Q: What does r2SCAN-D4//PBE0-D3(BJ) give for the gas-phase reaction BiCl3 + H2O → BiCl2(OH) + HCl (remark: not checked against measurements)?
A: The ΔH_rxn at 298 K is 55.2 kJ/mol.

Q: What does transition-state theory on r2SCAN+rVV10 give for the reaction As (adatom) + Si (top layer) → As (top layer) + Si (adatom) (an adatom's exchange into the top layer) on clean Si(001)-2×1 at an in-plane strain of −3.0% (2.22 nm² slab cell) (remark: not checked against measurements; a bare dimer is flat rather than buckled in some state)?
A: The lg(k/s⁻¹) at 400 °C is 4.4, the lg(k/s⁻¹) at 600 °C is 6.3, the lg(k/s⁻¹) at 800 °C is 7.5 and the lg(k/s⁻¹) at 1000 °C is 8.4.

Task: estimate the r2SCAN+rVV10 result for few-layer WS₂ (5 layers, AbA CaC AcA CbC BcB stacking order) (stacking listed bottom to top, anions in uppercase) (remark: not checked against measurements).
Answer: interlayer binding energy per interface 22.52 meV/Å², out-of-plane potential difference (top minus bottom, in vacuum) -1.0 mV and 2D sheet polarization normal to the plane (positive toward the top) -0.009 pC/m

Task: estimate the HSE06 on r2SCAN geometries result for an In atom (bonded to 5 O at 1.99 to 2.28 Å) in a-InZnO (In:Zn = 5:1) (quenched structure 1, no defects) (remark: such values missed their lab check, which had only other elements; a learned potential made the glass; the sign means little, as η is near 1).
Answer: ¹¹⁵In NQCC (C_Q) 307 MHz

Task: estimate the ωB97M-V//ωB97X-D3(BJ) result for the Ga(NH₂) + Cl channel of gas-phase GaCl(NH₂) dissociation (remark: not checked against measurements).
Answer: BDE at 0 K 2.38 eV

Task: estimate the r2SCAN+rVV10 on rev-vdW-DF2 geometries result for an ordered monolayer of the carboxylic acid C11H5F17O2 (R-COOH → RCOO* + ½ H2, R = 1H,1H,2H,2H-perfluorodecyl) on Cu(100) (clean surface) (surface density 2.25 molecules per nm², 1 in each cell) (remark: this kind of calculation missed its lab check; such changes were mostly too negative).
Answer: work function shift relative to the uncoated surface 0.12 eV

Task: estimate the DD-RSH-CAM result for Mg at an interstitial site in Si₂CN₄ (space group Aea2) (remark: a lower state may be missing; the carriers may be the host's own; this method missed its lab check on levels).
Answer: full width at half maximum of the emission band at 300 K for hole capture at charge +1 1.23 eV

Q: What does HISS give for near-interface V_Ge in a SiO₂/Si₀.₇₅Ge₀.₂₅(001) stack (Si₀.₇₅Ge₀.₂₅ strained to the Si lattice) (2.1 angstroms inside the Si₀.₇₅Ge₀.₂₅ from interface 1, at a site with 1 Ge and 3 Si bonds) (remark: one site in one model; the defect moves or rebonds away from this site; includes a wider rearrangement of the stack; not converged with the cell's size; the same calculation in HSE06 missed its lab check)?
A: The effective electron correlation energy, U_eff, of the defect in charge state +1 is 0.27 eV.